DFT results

[harmonic transition-state theory on RPBE//rev-vdW-DF2] the reaction Al(C2H5)2(hfac)* → Al(C2H5)(hfac)* + C2H5* on Al/Cu-terminated η2-CuAl(001) (axes b < c < a), hfac: hexafluoroacetylacetonate: log10 of the rate constant of the forward reaction in s⁻¹ at 200 °C = 4.6, log10 of the rate constant of the forward reaction in s⁻¹ at 300 °C = 6.0, log10 of the rate constant of the forward reaction in s⁻¹ at 400 °C = 6.9, lg(k_rev/s⁻¹) at 300 °C, site-normalised, unit coverages = -2.1, log10 γ at 300 °C, γ = reaction probability per gas-surface collision = -8.5
[HSE06 on r²SCAN geometries] a-InGaZnO4 (cooling rate 3 K/ps), O atom (of a hydroxyl; neighbours Ga at 1.91 Å (which has 4 O), Ga at 1.93 Å (4 O); H at 0.980 Å; 0.98 Å from the defect) at interstitial H (charge -1; as a hydroxyl; nearest metals Ga at 2.4 Å, Ga at 2.4 Å, Zn at 2.6 Å, Ga at 3.2 Å and Ga at 3.3 Å) (remark: such values missed their lab check; a learned potential made the glass; it may ionize in a larger cell; metals trap two of the electrons, and in HSE06 such forms are almost never as stable as charge +1): ¹⁷O quadrupole coupling C_Q (eQV_zz/h) = 7.31 MHz, quadrupole asymmetry parameter η = 0.66
[optB88-vdW//rev-vdW-DF2] MoO2F2* + B* → MoO2F* + BF* on Mo(110) predosed to 23.2 B per nm², periodic surface cell of 1.12 square nanometres (remark: the same calculation in rev-vdW-DF2 missed its lab check on clean surfaces' barriers): activation energy relative to the separately adsorbed reactants = 1.21 eV, coverage-induced shift of the transition-state energy from its clean-surface value, both relative to the gas phase = 2.18 eV
[HSE06 ΔSCF] HfO2-on-silicon system with (001) substrate orientation, O atom (bonded to 3 Hf at 2.01 to 2.25 Å; 0.4 Å from the defect's centre; 5.1 Å into the amorphous HfO2 from the interface) at an O vacancy (charge +2; 5.3 Å into the amorphous HfO2 from the interface) in a stack (remark: atoms' shifts narrowly missed their lab check; one small model of the interface; includes a wider rearrangement of the stack; atoms move off their sites; the defect has rebonded away from its first site; not converged with the cell's size): O 1s core-level shift relative to the same atom in the defect-free structure = 0.71 eV
[HSE06] orthorhombic antimony sulfide, Sn_S center, Wyckoff position 4c, coordinated by 3 Sb at an average distance of 2.75 Å: distance between Sn and its nearest neighbor Sb in the -2 charge state = 2.83 angstrom, off-center distance of the Sn dopant, charge state -2 = 0.27 angstrom
[HSE06] cubic yttria (Ia-3), Ca_Y–Ge_Y pair, charge +1, spin 1/2, on the Y site with 6 O at a mean 2.28 Å and the Y site with 6 O at a mean 2.28 Å, about C1 symmetry, nucleus: Y with 6 O at 2.19 to 2.43 Å, 2.29 Å from the atom with the most spin (remark: the isotropic part lacks core polarization): smallest-magnitude principal component of A(⁸⁹Y) = 6.38 MHz, intermediate-magnitude principal value of the ⁸⁹Y hyperfine tensor = 6.60 MHz, ⁸⁹Y principal hyperfine coupling constant (largest in magnitude) = 6.95 MHz
[LAK on r²SCAN geometries] a-InGaZnO (In:Ga:Zn = 2:1:1), O atom (bonded to 2 In, 1 Ga and 1 Zn; 3.33 Å from the defect) at an O vacancy with one H 3.4 Å away (charge -1; as H on metal; the missing O was bonded to 3 In and 1 Zn; the metals nearest to the vacant site are Ga at 1.6 Å, In at 1.7 Å, In at 2.4 Å, Zn at 3.0 Å and In at 3.6 Å) (remark: such values missed their lab check; a learned potential made the glass; metals trap two of the electrons, and in HSE06 such forms are almost never as stable as charge +1): ¹⁷O quadrupole coupling C_Q (eQV_zz/h) = 1.31 MHz
[BEEF-vdW on rescaled rev-vdW-DF2 geometries] substitutional P impurity at a lattice site 4.4 Å beneath the (10-11) surface of Ru (remark: the same calculation in rev-vdW-DF2 missed its lab check on pure metals): reaction energy of P-for-Ru substitution by PH3 gas, with 3/2 H2(g) and solid Ru as by-products = 0.30 eV
[rev-vdW-DF2] reaction IrCl3* + Si* → IrCl2* + SiCl* on Si-terminated IrSi(011) (axes b < a < c) precovered with 7.6 Si per nm², periodic surface cell of 1.57 square nanometres (remark: the surface itself rearranges): Ir–Cl distance in the transition state, breaking bond = 2.98 angstrom, Cl-Si separation at the saddle point for the nascent bond = 2.19 angstrom, ν_imag of the transition state (magnitude, slab frozen) = 103 1/cm, net Bader charge of the adsorbate at the transition state = -1.54 e, ZPE correction to Ea,fwd = -0.01 eV
[HSE06] gallium nitride, In_Ga–Mn_Ga pair, charge +2, spin 1, about C1 symmetry, nucleus: Ga with 4 N at 1.92 to 2.04 Å, 3.24 Å from the atom with the most spin, mean of 2 alike (remark: the isotropic part lacks core polarization): gallium-69 contact hyperfine constant = 26.1 MHz, anisotropic part (A∥ − a_iso)/2 of the ⁶⁹Ga hyperfine interaction = 1.83 MHz
[r²SCAN+rVV10] bare α-Al2O3(0001), surface Al atom (bonded to 3 O, and to F of the adsorbate; 0.4 Å above the adsorbate-free surface's top heavy atom) beside reacted SF4 (split into F3S (on O) and F (on Al)), coverage 0.73 per nm² (remark: other products may be lower): length of the shortest aluminum–oxygen bond = 1.73 angstrom, length of the longest aluminum–oxygen bond = 1.76 angstrom, r(Al_surf–F_ads) = 1.70 angstrom
[r²SCAN] additional molybdenum atom in the amorphous CaMgSi2O6 matrix, charge state q = +2, lowest-energy site per supercell, averaged over supercells (remark: a learned potential made the glass): Mo Bader charge = 1.58 e, total spin moment M_tot = 3 μB